Calculated properties

BaCa2MgSi2O8 in P-3, #147 by DFT-HSE06 => ΔE_f -3.10 eV per atom
AgHfPd in P4/nmm, #129 by DFT-PBEsol => ΔE_f -0.40 eV per atom
Ti2AgAu5 in Cmmm, #65 by DFT-r2SCAN => ΔE_f -0.27 eV per atom
MnIn4 in Im-3m, #229 by TPSS (remark: doubtful: it includes the strain energy of another functional's geometry) => ΔE_f 0.08 eV per atom